Simulation summary

Within r²SCAN+rVV10, chalcopyrite zinc tin nitride (space group I4̄2d, no. 122) is found to have an aa component of the lattice thermal conductivity tensor at 300 K (BTE with r2SCAN force constants) of 49.24 W m-1 K-1, a b-axis κl at T = 300 K obtained by solving the BTE with the r²SCAN functional of 49.24 W m-1 K-1, a phonon thermal conductivity along the c axis at 300 K from r2SCAN Boltzmann transport calculations of 54.85 W m-1 K-1, a κ-weighted median phonon MFP (r2SCAN, BTE, 300 K) of 190.5 nm, an average lattice thermal conductivity κL at 300 K without isotope scattering (Boltzmann transport equation, r2SCAN) of 59.57 W m-1 K-1 and a r2SCAN BTE 4ph share of heat-carrying phonon scattering at T = 300 K of 5.3 %.
GaRbSi₇P₂ (space group Pm, no. 6) was studied in r²SCAN, where its aa component of the lattice thermal conductivity tensor at 300 K (BTE with r2SCAN force constants) equals 10.62 W m-1 K-1, its b-axis κl at T = 300 K obtained by solving the BTE with the r²SCAN functional equals 14.82 W m-1 K-1, its κ-weighted median phonon MFP (r2SCAN, BTE, 300 K) equals 27.4 nm, its average lattice thermal conductivity κL at 300 K without isotope scattering (Boltzmann transport equation, r2SCAN) equals 9.60 W m-1 K-1, its r2SCAN BTE 4ph share of heat-carrying phonon scattering at T = 300 K equals 6.9 % and its κL along the highest-κ direction at 300 K (r2SCAN, BTE) equals 14.82 W m-1 K-1.